First-principles data

Crystal, Case, Theory, Remark, Result
H-terminated 4H-SiC(0001) (one H per surface Si atom), "etch step (*C)3SiH + HF(g) + H2O(g) → (*C)3SiF + H2(g) + H2O(g) (HF replacing H, with H2O as the proton's relay), supercell cross-section 0.98 nm²", RPBE//r2SCAN+rVV10, r2SCAN+rVV10 missed its lab check on barriers; on the hexagonally stacked one of this polytype's two terraces, Ea (from the adsorbed state) 1.88 eV; E(TS) − E(separated reactants) 1.59 eV; energy barrier for the back reaction from the adsorbed product complex 2.74 eV
5-coordinate surface site on α-AlF3(01-12), "ligand transfer F* + BCl3 → Cl* + BFCl2, which hands Cl to a top Al atom (originally bonded to 5 F), 1.92 nm^2 surface supercell", HSE06-D3(BJ)//r2SCAN+rVV10, r2SCAN+rVV10 missed its lab check on barriers; a lower path may exist; the saddle may be that of another motion, Ea from the adsorbed state 0.50 eV; energy of the transition state relative to the isolated reactants -0.48 eV; energy barrier of the back reaction from the adsorbed products -0.01 eV
amorphous InGaZnO4 with a surface OH concentration of 6.9 per nm², "reaction O-GaEt2* + H2O → O-GaEt(OH)* + C2H6 (co-reactant's ligand exchange; following O-H* + GaEt3 → O-GaEt2* + C2H6; the grafted Ga is bonded to two O of the surface), periodic surface cell, 1.16 nm²", RPBE//r2SCAN+rVV10, r2SCAN+rVV10 missed its lab check on barriers; a lower path may exist; one patch of a glass that a learned potential made; other bonds change too, Ea from the adsorbed state 1.17 eV
"Mo(110), with half a layer of O in threefold hollows (2×1)", "etch step *Mo + *OH + HF(g) → *Mo-F + H2O(g) (HF turning OH into H2O; once the site has reacted with 1 HF), 1.12 nm^2 surface supercell", r2SCAN+rVV10, not checked against measurements; a lower path may exist, Ea from the adsorbed state 0.30 eV; energy of the transition state relative to the isolated reactants -0.29 eV; energy barrier of the back reaction from the adsorbed products 0.09 eV